CaAlTcO₆ (F4̄3m) / HSE06 hybrid DFT / calculated band gap 1.55 eV
CsCl-type BaTe / HSE06 hybrid DFT / calculated band gap 1.45 eV
BaSrCdSb₂ (Cmc2₁) / HSE06 hybrid DFT / calculated band gap 0.93 eV
Ba2AuP7 (P21/m) / r²SCAN+rVV10 / calculated band gap 1.58 eV
hexagonal LiCdBO₃ / G0W0 with spin-orbit coupling / calculated band gap 4.75 eV
Mg₉Se₈I₂ (P3̄m1) / DD-RSH-CAM with spin-orbit coupling / calculated band gap 3.50 eV
AgInTeS (I212121) / r²SCAN+rVV10 / calculated band gap 0.72 eV
AlSbO₄ (I4₁md), start: r²SCAN / GW (G0W0 from r²SCAN) / calculated band gap 4.35 eV